DFT results

Zr₃Ga₂ [P4/mbm]
functional: PBE
mean density of states in a window of roughly ±0.2 eV centred on E_F: 1.060 states/eV per atom

AgCu₂AuSn₂ [I4mm], (100) facet, d_slab = 6.2 Å
functional: PBE+D3(BJ)
mean density of states in a window of roughly ±0.2 eV centred on E_F: 0.322 states/eV per atom

MnNiSeTe [P3m1], (11-20) surface, 7.8 Å film
functional: PBE
remark: doubtful
mean density of states in a window of roughly ±0.2 eV centred on E_F: 0.530 states/eV per atom
spin polarization P close to the Fermi level: 44.65 %
largest atomic spin magnetic moment: 3.828 μB

hcp Ni [P63/mmc], (0001) surface, 16.1 Å film
functional: vdW-DF-C09
mean density of states in a window of roughly ±0.2 eV centred on E_F: 1.984 states/eV per atom
spin polarization P close to the Fermi level: -82.80 %
largest atomic spin magnetic moment: 0.656 μB

TaWO₄ [Cmmm]
functional: PBE
remark: doubtful
mean density of states in a window of roughly ±0.2 eV centred on E_F: 0.428 states/eV per atom

L10 AuCu, (110) facet, d_slab = 12.0 Å
functional: r2SCAN
mean density of states in a window of roughly ±0.2 eV centred on E_F: 0.320 states/eV per atom

S [Cmmm], (001) surface, 10.3 Å film
functional: PBE
mean density of states in a window of roughly ±0.2 eV centred on E_F: 0.520 states/eV per atom

ZrTiSi4 [C2/m], (110) surface, 3.5 Å film
functional: PBE
mean density of states in a window of roughly ±0.2 eV centred on E_F: 0.839 states/eV per atom

MnZn [Pm3̄m], (110) facet, d_slab = 6.2 Å
functional: LDA
mean density of states in a window of roughly ±0.2 eV centred on E_F: 0.937 states/eV per atom
spin polarization P close to the Fermi level: -51.98 %
largest atomic spin magnetic moment: 3.162 μB

TaNiB₂, film, in (001) orientation,, ≈8 Å thick, Ni → Pt substitution at the outermost Ni sites
functional: PBEsol
mean density of states in a window of roughly ±0.2 eV centred on E_F: 0.444 states/eV per atom

IrO2 [P42/mnm], (001) surface, 4.7 Å film
functional: PBE
mean density of states in a window of roughly ±0.2 eV centred on E_F: 1.036 states/eV per atom

ordered Zr₀.₅Ti₀.₅Te₂ [P2/m], freestanding sheet, 3 monolayers
functional: LDA (VWN)
remark: doubtful: the k-mesh, or the interpolation on it, may be too coarse
mean density of states in a window of roughly ±0.2 eV centred on E_F: 0.370 states/eV per atom

SnPbGe₂ [R3m], (112̄0) facet, d_slab = 6.7 Å
functional: LDA
mean density of states in a window of roughly ±0.2 eV centred on E_F: 0.387 states/eV per atom

VSi₂, film, in (0001) orientation,, ≈11 Å thick, V → Mo substitution at the outermost V sites
functional: r2SCAN
remark: doubtful
mean density of states in a window of roughly ±0.2 eV centred on E_F: 0.526 states/eV per atom

rutile-type OsO₂, (001) facet, d_slab = 11.2 Å
functional: LDA
mean density of states in a window of roughly ±0.2 eV centred on E_F: 0.404 states/eV per atom

TiAl₂, film, in (010) orientation,, thickness: approx. 12 Å
functional: PBE
mean density of states in a window of roughly ±0.2 eV centred on E_F: 0.463 states/eV per atom

ordered Sn₀.₅Ge₀.₅Se₂ [P2/m]
functional: LDA
remark: doubtful
mean density of states in a window of roughly ±0.2 eV centred on E_F: 0.188 states/eV per atom

Ni₂InSb [Pmn2₁], (100) facet, d_slab = 3.8 Å
functional: r2SCAN
mean density of states in a window of roughly ±0.2 eV centred on E_F: 0.651 states/eV per atom

AgAl [R3̄m], (112̄0) facet, d_slab = 10.2 Å
functional: PBE
mean density of states in a window of roughly ±0.2 eV centred on E_F: 0.383 states/eV per atom

IrNiGe2 [Pmn21]
functional: PBE
mean density of states in a window of roughly ±0.2 eV centred on E_F: 0.198 states/eV per atom

Pt2Si3 [P63/mmc]
functional: PBEsol
mean density of states in a window of roughly ±0.2 eV centred on E_F: 0.290 states/eV per atom

ScPdZnAl [F-43m]
functional: PBE
mean density of states in a window of roughly ±0.2 eV centred on E_F: 0.429 states/eV per atom
Fermi velocity averaged over the Fermi surface: 5.342 10⁵ m/s
Hill-averaged shear modulus G_H: 34.06 GPa
Hill Young's modulus E_H: 92.52 GPa
stiffness matrix element C11: 129.3 GPa
stiffness matrix element C12: 98.52 GPa

VNbC₂ [P4/mmm], (110) facet, d_slab = 6.5 Å
functional: PBE
mean density of states in a window of roughly ±0.2 eV centred on E_F: 0.645 states/eV per atom

TiVO₄ [Cmmm], (100) facet, d_slab = 9.8 Å
functional: PW91
mean density of states in a window of roughly ±0.2 eV centred on E_F: 0.323 states/eV per atom
spin polarization P close to the Fermi level: 98.88 %
largest atomic spin magnetic moment: 1.005 μB

ordered Hf₀.₅Zr₀.₅N [I4₁/amd], (001) facet, d_slab = 6.8 Å
functional: r2SCAN
mean density of states in a window of roughly ±0.2 eV centred on E_F: 0.349 states/eV per atom

Mg₂Sb₃ [P3̄m1], (112̄0) facet, d_slab = 7.2 Å
functional: PBE
mean density of states in a window of roughly ±0.2 eV centred on E_F: 0.455 states/eV per atom

SnIn [C2/m], (010) facet, d_slab = 8.4 Å
functional: r2SCAN
mean density of states in a window of roughly ±0.2 eV centred on E_F: 0.517 states/eV per atom

Fe₃Co₂ [Fmmm], (010) facet, d_slab = 6.0 Å
functional: PBEsol
remark: doubtful
mean density of states in a window of roughly ±0.2 eV centred on E_F: 0.851 states/eV per atom
spin polarization P close to the Fermi level: -64.15 %

L12-ordered CoPd₃, (111) facet, d_slab = 4.5 Å
functional: PBE
mean density of states in a window of roughly ±0.2 eV centred on E_F: 1.524 states/eV per atom
spin polarization P close to the Fermi level: -71.57 %
largest atomic spin magnetic moment: 2.178 μB

TiRuSi [Pnma], (001) facet, d_slab = 3.6 Å
functional: r2SCAN
mean density of states in a window of roughly ±0.2 eV centred on E_F: 0.909 states/eV per atom

1T-TiTe₂ [P3̄m1], freestanding sheet, layer count 1
functional: r2SCAN+D3(BJ)-ATM+SOC
mean density of states in a window of roughly ±0.2 eV centred on E_F: 0.441 states/eV per atom

face-centered cubic Ti, (001) facet, d_slab = 14.2 Å
functional: PBE
mean density of states in a window of roughly ±0.2 eV centred on E_F: 1.907 states/eV per atom